According to r2SCAN+rVV10, V2O5 in C2/m, monoclinic has a density of 3.50 g/cm³, an energy above competing phases of 15 meV/atom and a cohesive energy of 5.94 eV/atom. Experiment gives V2O5 (Pmmn) a cohesive energy of 5.56 eV per atom. Experiment gives V2O5 (α, Pmmn) a density of 3.4 g/cm³.

At the DFT (r2SCAN) level, La2Ir3Sn5 in Ibam, orthorhombic shows a density of 10.53 g/cm³, an energy above competing phases of 15 meV/atom, a cohesive energy of 5.23 eV/atom and a states at Fermi level of 0.45 per eV per atom.

At the DFT (r2SCAN) level, UPt3 in Pm-3m, cubic shows a density of 19.10 g/cm³, an energy above competing phases of 11 meV/atom, a cohesive energy of 6.50 eV/atom and a states at Fermi level of 1.03 per eV per atom. When UPt3 (hexagonal, P63/mmc) is measured, the density is 19.4 g/cm³ (from lattice parameters).

According to DFT (r2SCAN), Gd6MnPo2 in P-62m has a density of 8.70 g/cm³, an energy above competing phases of -25 meV/atom, a cohesive energy of 4.12 eV/atom and a states at Fermi level of 0.75 per eV per atom.

At the r2SCAN+D4 level, GeNbTe6 in C2/m, monoclinic shows a density of 6.53 g/cm³, an energy above competing phases of 27 meV/atom and a states at Fermi level of 0.45 per eV per atom.

According to r2SCAN+U+rVV10, AuScO2 in P6_3/mmc, hexagonal has a density of 8.33 g/cm³.

According to r2SCAN+rVV10, Sr3Cu2Sc2O5S2 in I4/mmm, tetragonal has a density of 4.89 g/cm³ and a cohesive energy of 5.77 eV/atom.

At the r2SCAN+rVV10 level, AgHg2BSe4 in I-42m, tetragonal shows a density of 7.30 g/cm³, an energy above competing phases of 40 meV/atom and a cohesive energy of 2.89 eV/atom.

According to r2SCAN+rVV10, tetradymite-type Bi2Te2Se in R-3m has a density of 7.56 g/cm³ and a cohesive energy of 2.91 eV/atom. Experiment gives it a density of 8.08 g/cm³ (kawazulite, calculated from X-ray cell).

At the DFT (r2SCAN) level, Y15Ge16VO56 in Cm, monoclinic shows a density of 5.90 g/cm³, an energy above competing phases of 7 meV/atom and a cohesive energy of 6.08 eV/atom.

According to DFT (r2SCAN), NiZnAl4 in I4_1/amd, tetragonal has a density of 4.02 g/cm³, an energy above competing phases of 8 meV/atom, a cohesive energy of 3.68 eV/atom and a states at Fermi level of 0.30 per eV per atom.

According to r2SCAN+rVV10, Ba5In2Sb6 in Pbam, orthorhombic has a density of 5.53 g/cm³, an energy above competing phases of -13 meV/atom and a cohesive energy of 3.61 eV/atom. Measurements on it find a density of 5.59 g/cm³ (orthorhombic, calculated from lattice parameters).

At the DFT-PBEsol level, WC-type NbN shows a density of 8.33 g/cm³ and a states at Fermi level of 0.11 per eV per atom. When NbN (fcc, Fm-3m) is measured, the density is 8.4 g/cm³ (298 K).

At the r2SCAN+U level, LiMnW2O8 in C2/c, monoclinic shows a density of 7.14 g/cm³ and an energy above competing phases of 5 meV/atom.

According to rev-vdW-DF2, 1T-NiTe2 in P-3m1 has a density of 7.66 g/cm³, an energy above competing phases of -20 meV/atom and a states at Fermi level of 0.57 per eV per atom. Measurements on NiTe2 (P-3m1) find a density of 7.575 g/cm³ (melonite, X-ray density).

At the DFT (r2SCAN) level, Zr2Si in I4/mcm, tetragonal shows a density of 6.01 g/cm³, an energy above competing phases of -46 meV/atom, a cohesive energy of 6.17 eV/atom and a states at Fermi level of 0.44 per eV per atom. In the lab, it shows a density of 5.8 g/cm³.

According to DFT (r2SCAN), PrHgTl in P-62m, hexagonal has a density of 10.97 g/cm³, an energy above competing phases of 67 meV/atom and a states at Fermi level of 0.40 per eV per atom.

At the DFT (r2SCAN) level, Hf24C8P8H in Pmm2, orthorhombic (spin polarisation off) shows a density of 12.08 g/cm³, a cohesive energy of 7.05 eV/atom and a states at Fermi level of 0.331 per eV per atom.

At the DFT (r2SCAN) level, AlSiSe in R-3m, rhombohedral shows a density of 3.08 g/cm³, an energy above competing phases of -25 meV/atom and a cohesive energy of 4.19 eV/atom.

According to DFT (r2SCAN), ordered Sr1.25Ca0.75Si in Pm, monoclinic has a density of 2.99 g/cm³, an energy above competing phases of 4 meV/atom and a cohesive energy of 3.35 eV/atom.

At the DFT (r2SCAN) level, Ba3SiS5 in Pnma, orthorhombic shows a density of 4.04 g/cm³, an energy above competing phases of -10 meV/atom and a cohesive energy of 4.86 eV/atom. Experimentally, it has a density of 4.04 g/cm³ (X-ray diffraction).

According to DFT (r2SCAN), NdCu2Ga2 in I4/mmm has a density of 7.72 g/cm³, an energy above competing phases of 42 meV/atom and a states at Fermi level of 0.48 per eV per atom.

According to DFT (r2SCAN), NdCo9Si4 in I4/mcm, tetragonal has a density of 7.63 g/cm³, an energy above competing phases of -6 meV/atom and a states at Fermi level of 0.38 per eV per atom.

According to DFT (r2SCAN), Zr15VO32 in P1 has a density of 5.72 g/cm³, an energy above competing phases of 19 meV/atom and a cohesive energy of 7.42 eV/atom.

According to rVV10, β-GaS in P6_3/mmc, hexagonal has a density of 3.77 g/cm³ and an energy above competing phases of -93 meV/atom. In the lab, GaS (P63/mmc) shows a density of 3.86 g/cm³ (298 K).

According to r2SCAN+rVV10, TaTeS in P3m1, trigonal has a density of 8.15 g/cm³, an energy above competing phases of 101 meV/atom, a cohesive energy of 5.39 eV/atom and a states at Fermi level of 0.67 per eV per atom.

According to DFT (r2SCAN), K2Mg2Si2O7 in P-31m, trigonal has a density of 3.33 g/cm³, an energy above competing phases of 12 meV/atom and a cohesive energy of 5.46 eV/atom.

According to rev-vdW-DF2, InAsSe3 in Cmc2_1, orthorhombic has a density of 5.69 g/cm³ and an energy above competing phases of -6 meV/atom.

According to r2SCAN+rVV10, K2CdTe2 in Ibam has a density of 3.96 g/cm³, an energy above competing phases of -25 meV/atom and a cohesive energy of 2.66 eV/atom.

At the DFT (r2SCAN) level, Mg8Zr16N23S in Pm, monoclinic (spin polarisation off) shows a density of 5.89 g/cm³, a cohesive energy of 6.25 eV/atom and a states at Fermi level of 0.189 per eV per atom.

According to r2SCAN+rVV10, LiNi4Al8 in I4/mmm, tetragonal has a density of 4.27 g/cm³, an energy above competing phases of 55 meV/atom, a cohesive energy of 4.40 eV/atom and a states at Fermi level of 0.31 per eV per atom.

According to DFT-PBEsol, Mg5Ta3N8 in R-3m, rhombohedral has a density of 7.83 g/cm³, an energy above competing phases of 27 meV/atom and a states at Fermi level of 0.15 per eV per atom.